Simulation summary

formula  theory  remark  result
film of ScGe(111) on bcc W(110)  r2SCAN+rVV10  -  ideal work of separation (W_sep) 4.02 J/m^2; closest atomic contact across the interface 2.61 Å; contact potential difference Φ(ScGe) − Φ(W) -0.786 eV
film of Ni₃Sn₄(001) on Cu₂HgSiTe₄(001)  r2SCAN+rVV10  this method failed a lab check: work of separation  ideal work of separation (W_sep) 0.878 J/m^2
film of cubic SrZrO₃(110) on RbI(110)  r2SCAN+rVV10  -  ideal work of separation (W_sep) 0.562 J/m^2; closest atomic contact across the interface 2.82 Å; dipole-induced potential shift at the interface 0.556 eV
Ia-3 AgSbF6(110) on P-4m2 InGaP2(112) [zincblende (110)]  r2SCAN+rVV10  -  ideal work of separation (W_sep) 0.524 J/m^2; closest atomic contact across the interface 2.16 Å; dipole-induced potential shift at the interface 1.31 eV
film of YScO₃(100) on ZnSiAs₂(110)  r2SCAN+rVV10  -  ideal work of separation (W_sep) 1.51 J/m^2; closest atomic contact across the interface 1.68 Å; dipole-induced potential shift at the interface -1.47 eV
film of YB₄(001) on TiSi(210)  r2SCAN+rVV10  -  ideal work of separation (W_sep) 2.89 J/m^2; closest atomic contact across the interface 2.01 Å; contact potential difference Φ(YB₄) − Φ(TiSi) 0.0745 eV
film of Al(111) on Ge₂Sb₂Te₅(0001)  r2SCAN+rVV10  this method failed a lab check: work of separation  ideal work of separation (W_sep) 0.525 J/m^2
film of TaRu(110) on Hf₂Si(101)  r2SCAN+rVV10  -  ideal work of separation (W_sep) 4.65 J/m^2; closest atomic contact across the interface 2.54 Å; contact potential difference Φ(TaRu) − Φ(Hf₂Si) 1.14 eV